Computed values

Calculations on BaTeS3 in Pnma (at 300 K) with r2SCAN+rVV10 yield a cubic forces at classical thermal displacements percent of harmonic of 19, a four phonon percent of heat carrying phonons scattering of 17 and a tunnelling percent of conductivity of 23.
Calculations on holes in Ga2 Mg1 N4 Sn1 in I4̄2m, tetragonal with HSE06+SOC yield a Seebeck coefficient at 600 K (doping 1e+18 per cm³) of 736 μV/K, a Seebeck coefficient at 600 K (doping 1e+19 per cm³) of 538 μV/K, a Seebeck coefficient at 600 K (doping 1e+20 per cm³) of 342 μV/K and a Seebeck coefficient at 600 K (doping 1e+21 per cm³) of 161 μV/K.
With r2SCAN, we obtain for Cr12 Ga2 S24 Zn3 in I4̄m2, tetragonal (for T = 300 K) a median free path (heat carriers) of 240 nm, a median speed (heat carriers) of 3.3 km/s and a median lifetime (heat carriers) of 52 ps.
Calculations on K3 S4 Sb1 in Cmc2₁, orthorhombic with r2SCAN yield a refractive indices for light polarised (along a) of 1.934, a refractive indices for light polarised (along b) of 1.916 and a refractive indices for light polarised (along c) of 1.927.
Calculations on La2 O9 Si1 Ti2 in C2/m, monoclinic with r2SCAN yield a highest phonon frequency of 1090 cm-1 and a highest longitudinal phonon frequency at gamma of 1090 cm-1.
Calculations on holes in ordered Mg₀.₂Zn₀.₈O in P3m1, trigonal with r2SCAN+SOC yield a Seebeck coefficient at 600 K (doping 1e+18 per cm³) of 684 μV/K, a Seebeck coefficient at 600 K (doping 1e+19 per cm³) of 486 μV/K, a Seebeck coefficient at 600 K (doping 1e+20 per cm³) of 293 μV/K and a Seebeck coefficient at 600 K (doping 1e+21 per cm³) of 135 μV/K.
With r2SCAN, we obtain for ZrGeSb in P4/nmm a resistivity rise at 300 K of 0.36 % per K, a resistivity at 77 K of 3.4 μΩ cm, a resistivity of 8nm wire along best of three axes at 300 K of 37 μΩ cm, a current weighted mean free path at 300 K of 8.9 nm, a Drude lifetime at 300 K of 11 fs and an electronic thermal conductivity by Wiedemann Franz at 300 K of 32 W/(m K).
Calculations on EuClF in P4/nmm (at 600 K) with r2SCAN yield a frequency below which heat is carried in 100 nm grains (50%) of 64 cm-1 and a frequency below which heat is carried in 100 nm grains (90%) of 242 cm-1.